{"compound": "amorphous mixed oxide of indium, gallium and zinc in the atomic proportions 2:2:1", "system": "O atom (bonded to 1 In, 2 Ga and 1 Zn at 1.87 to 2.30 Å), quenched structure 3, no defects", "method": "LAK on r²SCAN geometries", "remark": "such values missed their lab check; a learned potential made the glass", "nuclear quadrupole coupling constant C_Q of ¹⁷O [MHz]": -2.53}
{"compound": "amorphous mixed oxide of indium, gallium and zinc in the atomic proportions 5:1:3", "system": "O atom (bonded to 2 In and 2 Zn; 2.96 Å from the defect) at an O vacancy (charge 0; the missing O was bonded to 1 Ga and 2 Zn; nearest metals Ga at 1.6 Å, Zn at 1.7 Å, Zn at 1.7 Å, Zn at 3.0 Å and Zn at 3.2 Å)", "method": "DFT-r2SCAN", "remark": "such values missed their lab check; a learned potential made the glass", "nuclear quadrupole coupling constant C_Q of ¹⁷O [MHz]": 1.74, "EFG asymmetry parameter η": 0.66}